Simulation summary

Crystal & Space group & Theory & Harmonic mean of the directional hole effective masses [m₀] & Isotropic shear modulus μ (Hill approximation) [GPa] & E$_{VRH}$ [GPa] & Largest normal-mode wavenumber at the simulation cell's Brillouin-zone center [cm^-1] & Mixing enthalpy with respect to Cm SnSi$_4$C$_5$ and Cm GeSi$_4$C$_5$ [meV atom⁻¹] \\
\hline
ordered Sn$_{0.1}$Ge$_{0.1}$Si$_{0.8}$C & P1 & GFN1-xTB (tight binding) & 0.751 & 126.0 & 311.1 & 782.4 & -5.613 \\